Computed values

- 4H-silicon carbide, Mg dopant on a Si site adjacent to interstitial C, 4H polytype, charge -1, spin 1/2, on the quasi-cubic site of Si, about Cs symmetry, nucleus: Si with 4 C at 1.78 to 1.87 Å, 1.78 Å from the atom with the most spin, mean of 2 alike: r2SCAN on HSE06 geometries (remark: the isotropic part lacks core polarization) isotropic ²⁹Si hyperfine parameter A_iso -94.4 MHz, b(²⁹Si) (A∥ = a + 2b) -11.2 MHz
- hydroxylated α-cristobalite SiO2(101) (single silanols, 4.9 OH/nm²), reaction O-AlEt2* + N2H4 → O-AlEt(NHNH2)* + C2H6 (co-reactant's ligand exchange; following O-H* + AlEt3 → O-AlEt2* + C2H6; the grafted Al is bonded to one O and one OH of the surface), 1.63 nm² cell: r2SCAN+rVV10 new Al-N bond length in the product 1.81 Å, new H-O bond length in the product 0.98 Å
- rutile titanium dioxide in P4_2/mnm, F dopant on an O site adjacent to a F dopant on an O site, charge +1, spin 1/2, about C1 symmetry, nucleus: O with 3 Ti at 1.86 to 2.04 Å, 2.04 Å from the atom with the most spin: r2SCAN on HSE06 geometries (remark: this charge is never the stable one; the sign means little, as η is near 1) oxygen-17 quadrupole coupling constant (QCC) -1.21 MHz
- Si-N bond cleavage in Si(NH2)F2-NHSiH3 (silicon nitride cluster model) by HO2⁻ in water, O-O bond of HO2⁻ retained, 3 further explicit waters, etchant at 1 mol/L, associative path: ωB97M-V/C-PCM//B3LYP-D4 (remark: this method missed its lab check; the change with temperature is unreliable; ωB97M-V's Si-N barriers are far below those from measured etch rates) log10 of the pseudo-first-order Eyring rate constant per bond in s⁻¹ at 80 °C and 1 mol/L etchant 6.8
- germanium (100) surface in the 2×1 reconstruction with one fluorine atom at each end of every dimer, etch step (*Ge)GeF3 + HF(g) → *GeH + GeF4(g) (HF breaking the last Ge-Ge back bond; once the site has reacted with 2 F2), 1.28 nm² cell: rev-vdW-DF2//r2SCAN+rVV10 (remark: r2SCAN+rVV10 missed its lab check on barriers; may include the relief of strain in an etched pit; other bonds change too) energy barrier for the back reaction from the adsorbed product complex 1.36 eV
- Ta2AlC in P6_3/mmc, N interstitial, most stable site, N next to 3 Al and 2 Ta: r²SCAN lowest of the three local vibrational mode energies of N (host atoms fixed) 72 meV, intermediate ħω of the three localized N modes in a rigid host lattice 72 meV, energy of the highest of the three local vibrational modes of N in a frozen host lattice 75 meV
- a-InGaZnO (In:Ga:Zn = 3:1:1), O atom (bonded to 3 In and 1 Ga at 2.00 to 2.32 Å), defect-free, quenched sample 6: LAK on r2SCAN geometries (remark: such values missed their lab check; a learned potential made the glass) ¹⁷O NMR quadrupolar coupling parameter C_Q 2.24 MHz
- gas-phase reaction Ti(C5Me5)H3 → Ti(C5Me5)H2 + H: PBE0-D3(BJ) (remark: not checked against measurements; a structure keeps a stray imaginary mode) entropy change of the reaction at 298 K and 1 bar 134 J/(mol K)
- Ru/Si-terminated CsCl-type RuSi(110) precovered with 7.2 Cl per nm², with HCl adsorbed, 0.97 nm² cell: r2SCAN+rVV10//rev-vdW-DF2 (remark: the same calculation in rev-vdW-DF2 missed its lab check on clean surfaces; an adsorbed state may be short-lived; it binds differently on the clean surface) ΔE_ads relative to the clean surface (positive = weaker adsorption) -0.13 eV
- IGZO (InGaZnO4) in P2/m, Re dopant on a Ga site, Ga and Zn ordered in rows, charge +2, spin 1, about Cs symmetry, nucleus: O with 1 Re at 1.96 Å and 3 In at 2.25 to 2.31 Å, 1.96 Å from the atom with the most spin: HSE PAW-sphere p spin population of the atom 0.064 electrons
- zinc-blende InP in F-43m, Be on In's site next to P on In's site, charge -1, atom: P with 3 In at 2.49 to 2.51 Å and 1 P at 2.85 Å, 2.9 Å from the defect: r2SCAN ΔSCF (remark: such values missed their lab check, which had only other elements; one k-point can split like atoms by about 0.3 eV) ΔEB(P 2p) relative to the perfect crystal -0.99 eV, initial-state contribution to the P 2p core-level shift relative to the perfect crystal -0.85 eV, final-state term of the P 2p CLS (referenced to the defect-free bulk) -0.14 eV
- Cr_W point defect in suspended monolayer 2H-WTe2: HSE (remark: a hybrid suits the metal reservoir poorly; not checked against measurements) E_f(q=0), references bcc Cr and bcc W 0.41 eV